Calculated properties

Formula & Symmetry & Case & Method & Remark & Result \\
\hline
ordered Cd₀.₂Mg₀.₈S₀.₈Se₀.₂ & No. 119 & (110) biaxial strain, ε = -4.5% & PBEsol & - & static dielectric constant ε_0 7 \\
PbBi₂S₄ & No. 166 & - & LDA & without LO-TO splitting & ω_max(Γ) 258 1/cm \\
SnSi₄C & No. 44 & P = 8 GPa & r2SCAN & - & maximum distance from Sn to its first-shell neighbors 2.208 angstrom; volumetric strain -6.989 % \\
C40 VSi2 & P6222 & +2.4% uniaxial strain along [11-20], other dimensions held & r2SCAN & - & lowest zone-centre optic mode frequency (negative when imaginary) 157.9 1/cm \\